{"compound": "uncovered (110) surface of TiO2 with the rutile structure", "system": "ordered monolayer of the sulfonic acid C10H5F17O3S (R-SO3H → RSO3* + H*, R = 1H,1H,2H,2H-perfluorodecyl, H* on a surface anion), 3.49 molecules/nm², 2 per cell", "method": "rev-vdW-DF2", "remark": "this kind of calculation missed its lab check; sensitive to the slab's thickness; such changes were mostly too negative", "coating-induced work function change Δφ from the vacuum level shift under flat-band conditions [eV]": 1.10}